Q: What does ωB97M-V//ωB97X-D3(BJ) give for the gas-phase dissociation InMe2(nBu)⁺ → InMe2⁺ + nBu (remark: not checked against measurements)?
A: The ΔE_diss(0 K) is 0.90 eV.

Q: What does ωB97M-V//ωB97X-D3(BJ) give for the CF3CFCF2CF2CF2CF3 + F⁺ dissociation channel of isolated C6F14⁺ (parent molecule: perfluorohexane) (remark: not checked against measurements)?
A: The ΔE_diss(0 K) is 10.65 eV.

Q: What does ωB97M-V//ωB97X-D3(BJ) give for the unimolecular decomposition of the free ReH3 cation to H + ReH2⁺ (remark: not checked against measurements)?
A: The ΔE_diss(0 K) is 2.52 eV.

Task: estimate the ωB97M-V//ωB97X-D3(BJ) result for the gas-phase dissociation Hhfac⁻ → hfac⁻ + H (parent molecule: hexafluoroacetylacetone (enol), hfac: the neutral radical of the hexafluoroacetylacetonato ligand) (remark: not checked against measurements).
Answer: ΔE_diss(0 K) 1.84 eV

Q: What does ωB97M-V//ωB97X-D3(BJ) give for the breakup of the free negative ion GeH(SiH3)⁻ into Ge(SiH3)⁻ and H fragments (remark: not checked against measurements)?
A: The ΔE_diss(0 K) is 2.84 eV.

Q: What does ωB97M-V//ωB97X-D3(BJ) give for the gas-phase dissociation tfac⁺ (rearranged) → CH3C(O)CHCO + CF3⁺ (parent molecule: the neutral radical of the trifluoroacetylacetonato ligand) (remark: not checked against measurements)?
A: The ΔE_diss(0 K) is 1.30 eV.

Task: estimate the ωB97M-V//ωB97X-D3(BJ) result for the gas-phase dissociation TiCl3(NEt2)⁺ → TiCl3⁺ + NEt2 (remark: not checked against measurements; the ion is at best metastable).
Answer: ΔE_diss(0 K) 3.52 eV

Q: What does ωB97M-V//ωB97X-D3(BJ) give for the gas-phase dissociation V(O)Me2⁻ → V(O)Me + CH3⁻ (remark: not checked against measurements)?
A: The ΔE_diss(0 K) is 4.06 eV.

Q: What does ωB97M-V//ωB97X-D3(BJ) give for the gas-phase dissociation ZnCl2(NCMe)⁺ → ZnCl(NCMe)⁺ + Cl (NCMe: acetonitrile) (remark: not checked against measurements)?
A: The ΔE_diss(0 K) is 0.80 eV.

Q: What does ωB97M-V//ωB97X-D3(BJ) give for the gas-phase dissociation TeH(NMe2)⁺ → TeH⁺ + NMe2 (remark: not checked against measurements)?
A: The ΔE_diss(0 K) is 3.15 eV.

Q: What does ωB97M-V//ωB97X-D3(BJ) give for the gas-phase dissociation Mo(NtBu)Br2⁻ → Mo(NtBu)Br⁻ + Br (remark: not checked against measurements; a ground state's spin is unsure)?
A: The ΔE_diss(0 K) is 3.85 eV.

Task: estimate the ωB97M-V//ωB97X-D3(BJ) result for the gas-phase dissociation GeHEt⁺ → GeEt⁺ + H (remark: not checked against measurements).
Answer: ΔE_diss(0 K) 1.49 eV

Q: What does ωB97M-V//ωB97X-D3(BJ) give for the dissociation of Rh(SiH3)(CO)⁺ into Rh(SiH3) and CO⁺ in the gas phase (remark: not checked against measurements)?
A: The ΔE_diss(0 K) is 8.54 eV.

Task: estimate the ωB97M-V//ωB97X-D3(BJ) result for the gas-phase dissociation CuCl(CNMe)⁺ → Cu(CNMe) + Cl⁺ (CNMe: methyl isocyanide) (remark: not checked against measurements; unsure, as CCSD(T) disagrees; the double hybrid and the other functionals disagree).
Answer: ΔE_diss(0 K) 9.27 eV

Q: What does ωB97M-V//ωB97X-D3(BJ) give for the Sn(OH)2 + O⁺ dissociation channel of isolated SnO(OH)2⁺ (remark: not checked against measurements)?
A: The ΔE_diss(0 K) is 6.49 eV.

Task: estimate the ωB97M-V//ωB97X-D3(BJ) result for the gas-phase dissociation Pd(allyl)(OH)⁻ → Pd(allyl) + OH⁻ (remark: not checked against measurements).
Answer: ΔE_diss(0 K) 2.56 eV

Q: What does ωB97M-V//ωB97X-D3(BJ) give for the gas-phase dissociation HfCl3(O2CH)⁺ → HfCl2(O2CH)⁺ + Cl (remark: not checked against measurements)?
A: The ΔE_diss(0 K) is 1.24 eV.

Task: estimate the ωB97M-V//ωB97X-D3(BJ) result for the gas-phase dissociation GeO(OH)2⁻ → GeO(OH) + OH⁻ (remark: not checked against measurements).
Answer: ΔE_diss(0 K) 3.59 eV

Task: estimate the ωB97M-V//ωB97X-D3(BJ) result for the breakup of the free negative ion HfF2Cl2⁻ into HfF2Cl⁻ and Cl fragments (remark: not checked against measurements).
Answer: ΔE_diss(0 K) 4.83 eV

Q: What does ωB97M-V//ωB97X-D3(BJ) give for the gas-phase dissociation Ru(MeCp)H⁺ → RuH⁺ + MeCp (remark: not checked against measurements; a ground state's spin is unsure)?
A: The ΔE_diss(0 K) is 5.01 eV.

Task: estimate the ωB97M-V//ωB97X-D3(BJ) result for the gas-phase dissociation SeCl(SMe)⁺ → SeCl + SMe⁺ (remark: not checked against measurements).
Answer: ΔE_diss(0 K) 2.99 eV

Q: What does ωB97M-V//ωB97X-D3(BJ) give for the gas-phase dissociation Ti(NMe2)(OH)3⁺ → Ti(NMe2)(OH)2 + OH⁺ (remark: not checked against measurements)?
A: The ΔE_diss(0 K) is 9.93 eV.

Q: What does ωB97M-V//ωB97X-D3(BJ) give for the Co(CO)(PF3)⁻ + NO dissociation channel of gas-phase Co(CO)(NO)(PF3)⁻ (remark: not checked against measurements; spin-contaminated; a ground state's spin is unsure)?
A: The ΔE_diss(0 K) is 2.61 eV.

Q: What does ωB97M-V//ωB97X-D3(BJ) give for the gas-phase dissociation Ni(EtCp)(OH)⁺ → Ni(EtCp)⁺ + OH (remark: not checked against measurements; spin-contaminated; a ground state's spin is unsure)?
A: The ΔE_diss(0 K) is 2.91 eV.